We ran r²SCAN on Lu3GaO6 [R3, #146] (in the unit cell of In3GaO6) and found that its electron effective mass is 0.39 m_0. We ran LDA on CaHgSnSe3 [P-6, #174] (in the unit cell of CaHgGeSe3) (remark: doubtful: the gap is so narrow that the bands may be inverted) and found that its electron effective mass is 2.11 m_0. When TiSi2O6 [C222, #21] (under biaxial strain of +1.5% in the (001) plane, other dimensions fixed) is calculated with GGA-PBE, the electron effective mass is 2.89 m_0. We ran PBE+U on a sheet of CdMnCl4 (+1% uniaxial strain in its plane, at right angles to a shortest lattice vector) and found that its electron effective mass is 0.47 m_0. When InSc2Al3N6 [Amm2] is calculated with mBJ, the electron effective mass is 0.56 m_0. When ordered In0.2Al0.8P0.5Sb0.5 [Cm, #8] (+4.5% [010] uniaxial strain) is calculated with r²SCAN, the electron effective mass is 0.44 m_0. We ran r²SCAN on ordered Sr0.5Ca0.5TiO3 [P4/mmm, #123] and found that its electron effective mass is 0.59 m_0. We ran GGA-PBE on sulvanite-type Cu3TaS4 [P-43m] and found that its electron effective mass is 1.28 m_0. We ran PBEsol+D3(BJ) on KLaO2 [R-3m, #166] (+3.6% equibiaxial strain in (10-10)) and found that its electron effective mass is 0.81 m_0. When GeSi2N4 [P21/m, #11] (+3% equibiaxial strain in (001)) is calculated with GLLB-SC, the electron effective mass is 0.38 m_0. When NaTcO4 [I41/a, #88] (under 3 GPa) is calculated with GGA-PBEsol, the electron effective mass is 2.51 m_0. When W3MoSe4Te4 [Pm] (+2.4% uniaxial strain along [100]) is calculated with LDA, the electron effective mass is 0.56 m_0. When Sr3ScNbO7 [I4mm, #107] is calculated with GGA-PBEsol, the electron effective mass is 0.43 m_0. We ran PBE+D3(BJ) on LuAgSeTe [R3m, #160] and found that its electron effective mass is 0.27 m_0. We ran r²SCAN on ordered Ge0.5Si2.5N4 [Pm, #6] (+1% [010] uniaxial strain) and found that its electron effective mass is 0.46 m_0. When SiSn [R3m] is calculated with WC (remark: doubtful: the gap is so narrow that the bands may be inverted), the electron effective mass is 0.12 m_0. When ordered Ba0.5Sr0.5ZrO3 [Fm-3m, #225] is calculated with GLLB-SC, the electron effective mass is 0.57 m_0. We ran vdW-DF-C09 on Tl2PbSnIBr5 [Pmmm, #47] and found that its electron effective mass is 0.12 m_0. We ran GGA-PBEsol on ordered Cd0.25Zn0.75O [Cm, #8] (-2% equibiaxial strain in (100)) (remark: doubtful: the gap is so narrow that the bands may be inverted) and found that its electron effective mass is 0.06 m_0. We ran vdW-DF2 on Na2PbO2 [C2/c] (on the lattice of Ag2PbO2) and found that its electron effective mass is 0.65 m_0. When ordered Zr0.5Ti0.5O2 [P-421m, #113] is calculated with GGA-PBE (remark: doubtful), the electron effective mass is 3.42 m_0. When ordered Ga0.5Al0.5Se0.5S0.5 [P3m1, #156] is calculated with r²SCAN+D3(BJ), the electron effective mass is 0.54 m_0. We ran GGA-PBE on YGa3O6 [R3, #146] (under biaxial strain of -3% in the (0001) plane, other dimensions fixed) and found that its electron effective mass is 0.30 m_0. When LiAgCl2 [R-3m, #166] (-3% [0001] uniaxial strain) is calculated with r²SCAN, the electron effective mass is 0.40 m_0.